Computed values

According to rev-vdW-DF2//r2SCAN+rVV10, the reaction Ti(NMe2)4 → Ti(NMe2)3* + NMe2* (Ti(NMe2)4 = tetrakis(dimethylamido)titanium) at a full inhibitor layer of acetic acid (bound by AcOH → C2H3O2* + ½ H2; 7.6 per nm²), less one molecule per cell, on bare Ru(0001) (1.57 nm² cell) (remark: not checked against measurements; a surface atom is drawn up, over an unknown barrier; from a constrained structure, not a true saddle) has a transition-state energy (relative to the separated reactants) of 5.93 eV, an activation barrier (from the adsorbed state) of 6.42 eV and a shift of the transition-state energy by the inhibitor (inhibited less uninhibited surface, each at its best site) of 8.24 eV. At the r2SCAN+rVV10 level, the reaction HfI4 → HfI4* (between the inhibitors) at a full inhibitor layer of (dimethylamino)trimethylsilane (bound by SiMe3(NMe2) + H* → SiC3H9* + C2H7N; 2.5 per nm²), less one molecule per cell, on amorphous HfO₂ surface bearing 6.7 OH groups per nm² (1.19 nm² supercell) (remark: not checked against measurements; a higher saddle may lie on the way; a lower path may exist; one patch of a glass that a learned potential made; the top may be a constrained point on the way into the layer) shows a transition-state energy (relative to the separated reactants) of -0.59 eV and an activation barrier (from the adsorbed state) of 0.80 eV. According to RPBE//r2SCAN+rVV10, the reaction Ru(EtCp)2 → C14H17Ru* + H* (by C-H scission, on the surface's metal atoms; Ru(EtCp)2 = bis(ethylcyclopentadienyl)ruthenium) on clean (100) surface of TiN (1.16 nm² supercell) (remark: r2SCAN+rVV10 missed its lab check on barriers; crowded by its periodic images) has a transition-state energy (relative to the separated reactants) of 2.41 eV. At the rev-vdW-DF2//r2SCAN+rVV10 level, the reaction Mo(CO)6 → Mo(CO)5* + CO at a full inhibitor layer of butyl(dimethylamino)dimethylsilane (bound by SiMe2(nBu)(NMe2) + H* → SiC6H15* + C2H7N; 2.7 per nm²) on amorphous Al₂O₃ surface bearing 7.2 OH groups per nm² (1.11 nm² supercell) (remark: not checked against measurements; from a constrained structure, not a true saddle; one patch of a glass that a learned potential made; the slab has a lower form) shows a transition-state energy (relative to the separated reactants) of 5.50 eV and an activation barrier (from the adsorbed state) of 5.88 eV. According to ωB97M-V//r2SCAN+rVV10, the reaction Ru(tmm)(CO)3 → Ru(tmm)(CO)2* + CO (Ru(tmm)(CO)3 = tricarbonyl(trimethylenemethane)ruthenium) at a full inhibitor layer of aniline (bound by aniline + OH* → C6H6N* + H2O; 2.3 per nm²) on hydroxylated m-ZrO₂(1̄11) with 4.5 bridging OH/nm² (1.33 nm² supercell) (remark: not checked against measurements) has a transition-state energy (relative to the separated reactants) of 1.27 eV, an activation barrier (from the adsorbed state) of 2.20 eV, a shift of the transition-state energy by the inhibitor (inhibited less uninhibited surface, each at its best site) of 0.59 eV and a reaction energy (from the separated reactants to the adsorbed products) of 0.64 eV. According to rev-vdW-DF2 on r2SCAN+rVV10 geometries, the reaction Si-O + HCl → Si-Cl + H-O of one molecule with one Si-O bond in a-SiO₂ (mean of representative bonds, n = 3) (remark: barely checked against measurements; a learned potential made the glass; probably about 0.2 eV too low, to judge by coupled cluster on molecules; at some sites the attacked bond doesn't fully break) has a transition-state energy (relative to the free gas and the empty glass) of 1.50 eV and an activation barrier (from the molecule's lowest state beside the bond) of 1.69 eV. At the rev-vdW-DF2//r2SCAN+rVV10 level, the reaction O-[C4H12NSi]* + HfCl4 → O-HfCl3* + [C4H12NSi]Cl at a full inhibitor layer of bis(dimethylamino)dimethylsilane (bound by SiMe2(NMe2)2 + H* → SiC4H12N* + C2H7N; 2.0 per nm²) on β-Si3N4(0001) with 6.0 OH and 6.0 NH per nm² (1.50 nm² cell) (remark: not checked against measurements; the slab has a lower form) shows a transition-state energy (relative to the separated reactants) of 1.72 eV, an activation barrier (from the adsorbed state) of 2.40 eV, a reaction energy (from the separated reactants to the adsorbed products) of 0.23 eV and a reaction energy (from the separated reactants to the separated products) of 0.27 eV. According to r2SCAN+rVV10, the reaction Ru(tmm)(CO)3 → Ru(tmm)(CO)2* + CO (Ru(tmm)(CO)3 = tricarbonyl(trimethylenemethane)ruthenium) at a full inhibitor layer of 3-hexyne (bound by hexyne + H* → C6H11*; 2.8 per nm²), less one molecule per cell, on Cu₂O(100) model of the Cu native oxide, with 5.6 bridging OH sites per nm² (1.43 nm² supercell) (remark: not checked against measurements) has a transition-state energy (relative to the separated reactants) of 0.87 eV, an activation barrier (from the adsorbed state) of 1.70 eV, a shift of the transition-state energy by the inhibitor (inhibited less uninhibited surface, each at its best site) of 0.41 eV, a reaction energy (from the separated reactants to the adsorbed products) of 0.56 eV and a reaction energy (from the separated reactants to the separated products) of 1.30 eV. According to PBE0-D3(BJ) on r2SCAN+rVV10 geometries, the reaction P-O + H2O → P-OH + H-O of one molecule with one P-O bond in borophosphosilicate glass (BPSG) with 3 B and 2 P atoms per 14 Si atoms (Si₂₈B₆P₄O₇₅ cell) (lowest value found among bonds of this type) (remark: barely checked against measurements; the glass is a bond-switching model; probably about 0.2 eV too low, to judge by coupled cluster on molecules; a higher saddle may lie on the way; the H passes by way of another atom) has a transition-state energy (relative to the free gas and the empty glass) of 0.78 eV. According to r2SCAN+rVV10, the reaction [C11H19O2]* + HfCl4 → Cl* + [C11H19O2]HfCl3* at a full inhibitor layer of 2,2,6,6-tetramethyl-3,5-heptanedione (enol) (bound by Hthd → C11H19O2* + ½ H2; 1.3 per nm²) on bare W(110) (1.48 nm² cell) (remark: not checked against measurements; from a constrained structure, not a true saddle; the top may be a constrained point on the way into the layer) has a transition-state energy (relative to the separated reactants) of 0.19 eV. At the r2SCAN on r2SCAN+rVV10 geometries level, the reaction Si-H + H2 → Si-H + H2 of one molecule with one Si-H bond in hydrogenated amorphous silicon carbonitride (SiCN:H) with 39% H (modelled as Si36N22C28H54) (at one 1.49 Å bond picked for a low transition state, with the attacked Si bonded to 1 H, 2 N and 1 C, and the leaving H to 1 Si) (remark: barely checked against measurements; the glass is a bond-switching model; other bonds change too; probably about 0.2 eV too low, to judge by coupled cluster on molecules) shows a transition-state energy (relative to the free gas and the empty glass) of 2.45 eV and an activation barrier (from the molecule's lowest state beside the bond) of 2.48 eV. According to optB88-vdW//r2SCAN+rVV10, the reaction MoCl5 → MoCl4* + Cl* at a full inhibitor layer of 1,3-dimethylimidazol-2-ylidene (bound by IMe → C5H7N2* + ½ H2; 2.6 per nm²), less one molecule per cell, on clean Mo(110) (1.54 nm² supercell) (remark: not checked against measurements) has a transition-state energy (relative to the separated reactants) of -5.11 eV, an activation barrier (from the adsorbed state) of 0.04 eV and a reaction energy (from the separated reactants to the adsorbed products) of -5.27 eV.